First-principles data

Q: What does r²SCAN on HSE06 geometries give for the nitrogen–lanthanum complex (N_O–La_Hf) in baddeleyite-type HfO2 (charge -1, spin 1/2, on the O site with 4 Hf at a mean 2.20 Å, about C1 symmetry, nucleus: La with 6 O at 2.23 to 2.44 Å and 1 N at 2.42 Å, part of the defect, 2.42 Å from the atom with the most spin) (remark: this charge is never the stable one)?
A: The site spin magnetisation (Voronoi-cell integration) is 0.054 electrons.

Q: What does PBEsol with a finer k-mesh on r²SCAN+rVV10 geometries give for a metal-ferroelectric-metal stack of (111)-oriented Pca2_1 Hf0.5Zr0.5O2 and Ir(111) electrodes at zero bias (6 cation planes thick, ordered alloy, fcc Ir strained to fit the film, abrupt single-domain model, polarization counted from cubic fluorite, polarized from bottom to top, with one O vacancy just above cation plane 1 from the bottom (by its place in the cubic fluorite), on a site that is threefold in the bulk, one per 45 Å², neutral cell) (remark: not checked against measurements; includes a local reversal of the film's polarization)?
A: The formation energy of a vacancy with respect to O2 at 0 K, without correction is 4.11 eV.

Task: estimate the harmonic transition-state theory on optB88-vdW//rev-vdW-DF2 result for the AlI3* → AlI2* + I* step on an Al3Sc(111) slab with Al/Sc termination and 2.5 Me-amd per nm² already adsorbed (2.03 nm² cell, Me-amd: N,N'-dimethylacetamidinate) (remark: the same calculation in rev-vdW-DF2 missed its lab check on clean surfaces' barriers; an adsorbed state may be short-lived; it may split as it lands; may be too fast, as any rise to the separated fragments isn't counted).
Answer: log10(k_f/s⁻¹) at 200 °C 10.7, log10(k_f/s⁻¹) at 300 °C 11.1 and log10(k_f/s⁻¹) at 400 °C 11.3

Q: What does r²SCAN on HSE06 geometries give for Ga on Hf's site next to a vacancy of O in HfZrO4 in Pc (polar orthorhombic phase, Hf and Zr in alternate (001) planes, charge +2, spin 1/2, on the O site with 2 Hf and 1 Zr at a mean 2.11 Å, about C1 symmetry, nucleus: O with 2 Zr at 2.13 to 2.45 Å and 2 Hf at 2.18 to 2.25 Å, 2.79 Å from the atom with the most spin)?
A: The e²qQ/h for ¹⁷O is -1.72 MHz and the site spin magnetisation (Voronoi-cell integration) is 0.038 electrons.

Q: What does r²SCAN+rVV10 give for the reaction O-H* + Si2Cl6 → O-Si(SiCl3)Cl2* + HCl (first ligand exchange; SiCl3 = trichlorosilyl) on OH-functionalized Si(100)-(2×1) with one OH/H pair on each dimer, identically oriented throughout the row (1.18 nm² surface cell)?
A: The new Si-O bond length in the product is 1.60 Å.

Q: What does rev-vdW-DF2 give for the reaction Ru(acac)2(CO)2* → Ru(acac)2(CO)* + CO* on Ru(10-15) precovered with 5.9 O per nm² (1.69 nm² cell, acac: acetylacetonate) (remark: this method missed its lab check on clean surfaces' barriers; the layer rearranges into a higher form than its reference, and a lower one may exist; the search may have missed a lower arrangement of the layer)?
A: The transition-state energy relative to the adsorbed reactant is 0.13 eV.

Task: estimate the RPBE result for a single adsorbed platinum atom on (110)-oriented molybdenum strained 3% in biaxial tension (remark: not checked against measurements).
Answer: lowest hopping diffusion barrier 0.471 eV

Task: estimate the HSE06 ΔSCF result for an Al atom (bonded to 4 O at 1.77 to 2.01 Å and 1 N at 2.01 Å; bonded to the added N; 0.1 Å into the amorphous InGa3Zn2O8 from the interface) at N on O's site with added H (charge 0; 1.0 Å into the amorphous InGa3Zn2O8 from the interface) in a stack of amorphous Al2O3 on amorphous InGa3Zn2O8 (remark: atoms' shifts narrowly missed their lab check; one small model of the interface; the frozen core made Al's shifts 12% off in test molecules; includes this model's interface dipole).
Answer: Al 2p chemical shift from the average binding energy in the bulk-like region of the amorphous Al2O3 in the absence of the defect -0.08 eV

Task: estimate the BEEF-vdW on rev-vdW-DF2 geometries result for an ordered monolayer of the thiol C18H38S (R-SH → RS* + ½ H2, R = octadecyl) on bare Ti(0001) surface (surface density 5.39 molecules per nm², 2 in each cell) (remark: not checked against measurements; r2SCAN+rVV10's magnetism here may be an artefact).
Answer: work function Φ of the uncoated substrate 4.53 eV

Task: estimate the HSE06 on r²SCAN geometries result for AlN (space group P63mc) doped with 3.0×10²¹ cm⁻³ Te (6.25% of the N sublattice) (non-SOC calculation, ordered array of neutral impurities, host at its undoped r2SCAN lattice constants) (remark: not checked against measurements; the structure may be peculiar to so small a cell).
Answer: calculated mean energy of the second-lowest majority-spin Te p level in the gap (above the valence band edge) 1.00 eV, calculated bottom of the second-lowest majority-spin Te p level in the gap (above the valence band edge) 0.990 eV, calculated top of the second-lowest majority-spin Te p level in the gap (above the valence band edge) 1.01 eV, filling of the second-lowest majority-spin Te p level in the gap 100 % and share on Te of the second-lowest majority-spin Te p level in the gap 49 %

Q: What does hybrid DFT (HSE06) give for the vacancy–nitrogen complex (v_In–N_O) in InGaZnO4 in #10 (Ga and Zn ordered in rows, charge -1, spin 1/2, on the In site with 6 O at a mean 2.19 Å and the O site with 1 Ga and 3 In at a mean 2.15 Å, about C1 symmetry) (remark: this charge is never the stable one)?
A: The net unpaired spin on all gallium atoms combined is 0.00 electrons, the net unpaired spin on all indium atoms combined is 0.01 electrons, the net unpaired spin on all nitrogen atoms combined is 0.70 electrons, the net unpaired spin on all oxygen atoms combined is 0.30 electrons and the net unpaired spin on all zinc atoms combined is 0.00 electrons.

Task: estimate the r²SCAN+rVV10 result for the reaction N-H* + WF6 → N-WF5* + HF (first ligand exchange) on β-Si3N4(10-10) functionalized with 4.5 NH2 and 4.5 NH per square nanometer (1.32 nm² surface cell) (remark: other bonds change too; charges from the smooth valence density).
Answer: Bader partial charge q of the N reaction center in the transition state -1.62 e, Bader partial charge q of the H reaction center in the transition state 0.61 e, Bader partial charge q of the W reaction center in the transition state 3.21 e and Bader partial charge q of the F reaction center in the transition state -0.73 e

Task: estimate the RPBE ΔSCF on r²SCAN+rVV10 geometries result for a C atom (bonded to H, 2 C and Co; one of 3 alike) of intact adsorbed CoCp2 on clean Rh(111) surface (θ = 1.01 nm⁻²) (remark: its lab check passed, but had no case like this; partly dissociated, with a bond stretched by over 18%; includes a rearrangement of the slab).
Answer: E_B(C 1s) (E_F = 0, calibrated to one experimental line) 284.37 eV

Q: What does HISS give for interstitial Ga near the interface of amorphous Al2O3 on amorphous InGaZn4O7 (4.7 Å into the amorphous Al2O3 from interface 1, bonded to 5 O at charge +3, bonded to 1 Al + 2 O at charge +1, Fermi level at the VBM of amorphous InGaZn4O7, against α-Ga) (remark: one site in one model; a hybrid's energy for a metal is a doubtful reference; not checked against measurements)?
A: The E_f (q = +1) is -2.06 eV.

Q: What does DFT (r2SCAN) give for a lithium-for-titanium substitution (Li_Ti) in TiSi in #62?
A: The partial charge on lithium from Bader analysis is 0.86 e, the Li magnetic moment is 0 μ_B, the defect relaxation volume is 1.7 Å^3, the minimum Li-Si distance is 2.53 Å and the minimum Li-Ti distance is 3.17 Å.

Q: What does DD-RSH-CAM give for a selenium-for-oxygen substitution (Se_O) in ordered PbZr0.5Ti0.5O3 in #160 (at the 9b lattice site, whose 1 titanium and 1 zirconium neighbours lie at a mean distance of 2.05 Å) (remark: a lower state may be missing; an unsure finite-size correction)?
A: The (0/6+) thermodynamic transition level above the valence band edge is 1.59 eV and the (0/6+) thermodynamic transition level below the conduction band edge is 2.82 eV.